## polar orthorhombic (Pca21) Hf0.25Zr0.75O2 with Sr on 3.12% of the cation sites and compensating vacancies on 1.56% of the O sites, stress-free, one quasi-random Zr24Hf7SrO63 cell, single domain, axis 1 the long one and 3 along the polarization as counted from fluorite
GGA-PBEsol results
remark: not checked against measurements
elastic constant C11: 354 GPa
elastic constant C22: 357 GPa
elastic constant C33: 353 GPa
elastic constant C23: 120 GPa
elastic constant C13: 112 GPa
elastic constant C12: 140 GPa

## polar orthorhombic (Pca21) ZrO2 with Ce on 6.25% of the cation sites, (111) film at 0% biaxial strain, one quasi-random Zr30Ce2O64 cell, single domain, axis 1 the long one and 3 along the polarization as counted from fluorite
r²SCAN results
remark: not checked against measurements
elastic constant C11: 340 GPa
elastic constant C22: 381 GPa
elastic constant C33: 374 GPa
elastic constant C23: 128 GPa
elastic constant C13: 103 GPa
elastic constant C12: 134 GPa

## wurtzite Al<sub>0.75</sub>Sc<sub>0.25</sub>N with 8.33% La on the cation sublattice, (0001) film at +3% biaxial strain, one quasi-random Al32Sc12La4N48 cell, single domain
GGA-PBEsol results
remark: not checked against measurements
elastic constant C11: 232 GPa
elastic constant C12: 116 GPa
elastic constant C13: 120 GPa
elastic constant C33: 154 GPa
elastic constant C44: 93 GPa

## wurtzite AlN with 16.7% Mg and 16.7% Hf on the cation sublattice, (0001) film at -2% biaxial strain, one quasi-random Al32Mg8Hf8N48 cell, single domain
LDA results
remark: not checked against measurements
elastic constant C11: 324 GPa
elastic constant C12: 158 GPa
elastic constant C13: 128 GPa
elastic constant C33: 272 GPa
elastic constant C44: 82 GPa

## wurtzite GaN with In on 16.7% of the cation sites, stress-free, one quasi-random Ga40In8N48 cell, single domain
GGA-PBEsol results
remark: not checked against measurements
elastic constant C11: 314 GPa
elastic constant C12: 124 GPa
elastic constant C13: 94 GPa
elastic constant C33: 344 GPa
elastic constant C44: 82 GPa

## polar orthorhombic (Pca21) ZrO2 with Sc on 6.25% of the cation sites and F on 3.12% of the anion sites, stress-free, one quasi-random Zr30Sc2O62F2 cell, single domain, axis 1 the long one and 3 along the polarization as counted from fluorite
LDA results
remark: not checked against measurements
elastic constant C11: 396 GPa
elastic constant C22: 386 GPa
elastic constant C33: 373 GPa
elastic constant C23: 132 GPa
elastic constant C13: 125 GPa
elastic constant C12: 162 GPa

## wurtzite GaN with 8.33% Zn and 8.33% Sn on the cation sublattice, stress-free, one quasi-random Ga40Zn4Sn4N48 cell, single domain
HSE results
remark: not checked against measurements
elastic constant C11: 343 GPa
elastic constant C12: 129 GPa
elastic constant C13: 96 GPa
elastic constant C33: 363 GPa
elastic constant C44: 92 GPa

## polar orthorhombic (Pca21) Hf0.5Zr0.5O2 with Gd on 12.5% of the cation sites, Ti on 6.25% of the cation sites and compensating vacancies on 3.12% of the O sites, stress-free, one quasi-random Hf13Zr13Gd4Ti2O62 cell, single domain, axis 1 the long one and 3 along the polarization as counted from fluorite
r²SCAN results
remark: not checked against measurements; the polar phase is strongly distorted
elastic constant C11: 339 GPa
elastic constant C22: 382 GPa
elastic constant C33: 382 GPa
elastic constant C23: 127 GPa
elastic constant C13: 107 GPa
elastic constant C12: 136 GPa

## polar orthorhombic ZrO<sub>2</sub> (space group 29) with cation-site Ba at 6.25% and compensating O vacancies on 3.12% of the O sublattice, stress-free, one quasi-random Zr30Ba2O62 cell, single domain, axis 1 the long one and 3 along the polarization as counted from fluorite
HSE results
remark: not checked against measurements
elastic constant C11: 306 GPa
elastic constant C22: 318 GPa
elastic constant C33: 337 GPa
elastic constant C23: 100 GPa
elastic constant C13: 85 GPa
elastic constant C12: 106 GPa

## Gd–Sc co-doped polar o-phase HfO<sub>2</sub> (Pca2_1) with Gd on 6.25% and Sc on 6.25% of cation sites, compensated by vacancies on 3.12% of O sites, stress-free, one quasi-random Hf28Gd2Sc2O62 cell, single domain, axis 1 the long one and 3 along the polarization as counted from fluorite
LDA results
remark: not checked against measurements
elastic constant C11: 390 GPa
elastic constant C22: 386 GPa
elastic constant C33: 391 GPa
elastic constant C23: 137 GPa
elastic constant C13: 136 GPa
elastic constant C12: 162 GPa

## polar orthorhombic (Pca21) HfO2 with V on 3.12% of the cation sites and N on 1.56% of the anion sites, stress-free, one quasi-random Hf31VO63N cell, single domain, axis 1 the long one and 3 along the polarization as counted from fluorite
r²SCAN+rVV10 results
remark: not checked against measurements
elastic constant C11: 361 GPa
elastic constant C22: 399 GPa
elastic constant C33: 396 GPa
elastic constant C23: 123 GPa
elastic constant C13: 98 GPa
elastic constant C12: 131 GPa

## polar orthorhombic (Pca21) ZrO2 with Al on 6.25% of the cation sites and Ta on 6.25% of the cation sites, (001) film at 0% biaxial strain, one quasi-random Zr28Al2Ta2O64 cell, single domain, axis 1 the long one and 3 along the polarization as counted from fluorite
GGA-PBEsol results
remark: not checked against measurements
elastic constant C11: 320 GPa
elastic constant C22: 366 GPa
elastic constant C33: 369 GPa
elastic constant C23: 126 GPa
elastic constant C13: 98 GPa
elastic constant C12: 123 GPa

## La–Gd co-doped polar o-phase HfO<sub>2</sub> (Pca2_1) with La on 6.25% and Gd on 6.25% of cation sites, compensated by vacancies on 3.12% of O sites, stress-free, one quasi-random Hf28La2Gd2O62 cell, single domain, axis 1 the long one and 3 along the polarization as counted from fluorite
LDA results
remark: not checked against measurements
elastic constant C11: 362 GPa
elastic constant C22: 392 GPa
elastic constant C33: 394 GPa
elastic constant C23: 147 GPa
elastic constant C13: 132 GPa
elastic constant C12: 158 GPa

## Nb/N co-substituted polar orthorhombic HfO<sub>2</sub>, Nb at 12.5% of the cation sublattice and N at 6.25% of the anion sublattice, stress-free, one quasi-random Hf28Nb4O60N4 cell, single domain, axis 1 the long one and 3 along the polarization as counted from fluorite
HSE results
remark: not checked against measurements
elastic constant C11: 369 GPa
elastic constant C22: 426 GPa
elastic constant C33: 423 GPa
elastic constant C23: 137 GPa
elastic constant C13: 102 GPa
elastic constant C12: 136 GPa

## wurtzite GaN with 25% Ca and 25% Ge on the cation sublattice, stress-free, one quasi-random Ga24Ca12Ge12N48 cell, single domain
HSE results
remark: not checked against measurements
elastic constant C11: 238 GPa
elastic constant C12: 114 GPa
elastic constant C13: 100 GPa
elastic constant C33: 245 GPa
elastic constant C44: 71 GPa

## wurtzite GaN with 16.7% Dy on the cation sublattice, stress-free, one quasi-random Ga40Dy8N48 cell, single domain
r²SCAN results
remark: not checked against measurements
elastic constant C11: 286 GPa
elastic constant C12: 129 GPa
elastic constant C13: 111 GPa
elastic constant C33: 286 GPa
elastic constant C44: 77 GPa

## wurtzite AlN with 8.33% Mg and 8.33% Si on the cation sublattice, stress-free, one quasi-random Al40Mg4Si4N48 cell, single domain
GGA-PBEsol results
remark: not checked against measurements
elastic constant C11: 362 GPa
elastic constant C12: 132 GPa
elastic constant C13: 105 GPa
elastic constant C33: 334 GPa
elastic constant C44: 106 GPa

## wurtzite AlN with 25% In on the cation sublattice, stress-free, one quasi-random Al36In12N48 cell, single domain
LDA results
remark: not checked against measurements
elastic constant C11: 340 GPa
elastic constant C12: 135 GPa
elastic constant C13: 109 GPa
elastic constant C33: 343 GPa
elastic constant C44: 92 GPa

## polar orthorhombic (space group No. 29) ZrO<sub>2</sub> with Sc on 6.25% of cation sites, compensating V_O on 1.56% and uncompensated V_O on 1.56% of O sites, stress-free, one quasi-random Zr30Sc2O62 cell, single domain, axis 1 the long one and 3 along the polarization as counted from fluorite
GGA-PBEsol results
remark: not checked against measurements
elastic constant C11: 349 GPa
elastic constant C22: 359 GPa
elastic constant C33: 355 GPa
elastic constant C23: 124 GPa
elastic constant C13: 113 GPa
elastic constant C12: 143 GPa

## wurtzite Al<sub>0.75</sub>Sc<sub>0.25</sub>N doped with Si (6.25% of cation sites), charge-compensated by cation vacancies (2.08% of cation sites), (0001) film at 0% biaxial strain, one quasi-random Al32Sc12Si3N48 cell, single domain
r²SCAN results
remark: not checked against measurements
elastic constant C11: 323 GPa
elastic constant C12: 141 GPa
elastic constant C13: 116 GPa
elastic constant C33: 244 GPa
elastic constant C44: 101 GPa

## wurtzite GaN with 4.17% Lu on the cation sublattice, stress-free, one quasi-random Ga46Lu2N48 cell, single domain
r²SCAN+rVV10 results
remark: not checked against measurements
elastic constant C11: 347 GPa
elastic constant C12: 136 GPa
elastic constant C13: 104 GPa
elastic constant C33: 374 GPa
elastic constant C44: 92 GPa

## Al/F co-substituted polar orthorhombic ZrO<sub>2</sub>, Al at 6.25% of the cation sublattice and F at 3.12% of the anion sublattice, stress-free, one quasi-random Zr30Al2O62F2 cell, single domain, axis 1 the long one and 3 along the polarization as counted from fluorite
GGA-PBEsol results
remark: not checked against measurements
elastic constant C11: 317 GPa
elastic constant C22: 361 GPa
elastic constant C33: 363 GPa
elastic constant C23: 126 GPa
elastic constant C13: 96 GPa
elastic constant C12: 125 GPa

## ZrO<sub>2</sub> (Pca2₁) doped with Si at 6.25% of the cation sublattice, stress-free, one quasi-random Zr30Si2O64 cell, single domain, axis 1 the long one and 3 along the polarization as counted from fluorite
r²SCAN results
remark: not checked against measurements; the polar phase is strongly distorted
elastic constant C11: 272 GPa
elastic constant C22: 359 GPa
elastic constant C33: 369 GPa
elastic constant C23: 125 GPa
elastic constant C13: 82 GPa
elastic constant C12: 104 GPa

## polar orthorhombic ZrO<sub>2</sub> (space group 29) with cation-site Ba at 6.25% and compensating O vacancies on 3.12% of the O sublattice, (111) film at +2% biaxial strain, one quasi-random Zr30Ba2O62 cell, single domain, axis 1 the long one and 3 along the polarization as counted from fluorite
LDA results
remark: not checked against measurements; the polar phase is strongly distorted
elastic constant C11: 292 GPa
elastic constant C22: 332 GPa
elastic constant C33: 338 GPa
elastic constant C23: 98 GPa
elastic constant C13: 88 GPa
elastic constant C12: 100 GPa